Calculated properties

With r2SCAN+U, we obtain for monoclinic CuFeV2O7 [No. 5] a ⟨V_Bader⟩(Cu) of 11.8 Å3, a ⟨V_Bader⟩(Fe) of 7.6 Å3, a ⟨V_Bader⟩(V) of 7.3 Å3 and a ⟨V_Bader⟩(O) of 14.0 Å3. Calculations on monoclinic Sc4GaTe3 [No. 13] with r2SCAN meta-GGA yield a zz component of the Ga electric-field-gradient tensor in its principal axis system of 0.81 ×10²¹ V/m², an asymmetry parameter of the electric field gradient at Ga of 0.35, a Ga quadrupolar coupling constant CQ (absolute value) of 3.33 MHz and a highest ν_NQR(Ga) of 1.70 MHz.